Calculated properties

DFT-HSE06 run on rock-salt MgO, sodium substituting for magnesium neighboring a vacant magnesium site, charge -1, spin 1, about C2v symmetry, nucleus: O with 5 Mg at 2.02 to 2.07 Å, 3.08 Å from the atom with the most spin, mean of 2 alike finished: principal ¹⁷O hyperfine value (smallest in size) = -0.23 MHz, principal ¹⁷O hyperfine value (middle in size) = 1.46 MHz, principal ¹⁷O hyperfine value (largest in size) = -13.4 MHz, core-polarization part of the isotropic ¹⁷O hyperfine coupling = 4.46 MHz